Computed values

reaction Ir(acac)* + H* → Ir* + Hacac* on Ir(100), Hacac: acetylacetone (enol), acac: acetylacetonate
functional: harmonic transition-state theory on r²SCAN+rVV10//rev-vdW-DF2
remark: the same calculation in rev-vdW-DF2 missed its lab check on barriers; the saddle is only one stage's, and another may be higher; DFT didn't follow the whole path
log10 of the forward reaction rate per site in s⁻¹ at unit coverages and 200 °C: -5.7
log10 of the forward reaction rate per site in s⁻¹ at unit coverages and 300 °C: -2.3
log10 of the forward reaction rate per site in s⁻¹ at unit coverages and 400 °C: 0.1
common logarithm of the rate constant of the back reaction in s⁻¹ per site, at 300 °C and unit coverages: 2.1